Simulation summary

Compound & Space group & System & Theory & Remark & Result & experiment \\
\hline
CNbSiV & No. 160 & -1% isotropic strain within the (0001) plane & PBE & - & strain perpendicular to the (0001) plane 1.026 % & - \\
zincblende zinc monoxide & - & - & PBE & doubtful & low-frequency dielectric constant 11.7 & ZnO (P63mc): static permittivity = 9 (300 K, bulk) \\
AsGa$_3$InN$_3$ & No. 156 & - & LDA & - & average volume per atom 14.5 Å3/atom & - \\
Be$_3$O$_4$Zn & No. 38 & - & PBE & - & B$_0$ 168 GPa & - \\
moly disulfide & - & 2D form, strained -0.8% along both in-plane axes & PBEsol & - & electron affinity (EA) 4.04 eV & - \\
Mo$_5$N$_8$W$_3$ & No. 8 & +1% isotropic strain within the (001) plane & PBE & - & maximum first-shell W–neighbour separation r$_{max}$ 2.239 Å; strain perpendicular to the (001) plane -0.697 % & - \\
Co3Ag3Sb2 & P4mm & - & PBEsol & - & computed band gap 0.00 eV & - \\
Co$_2$IP & No. 187 & - & PBE & - & density of states within about 0.2 eV of the Fermi energy 0.808 states/eV per atom; ⟨v$_F$⟩ 2.928 10⁵ m/s & - \\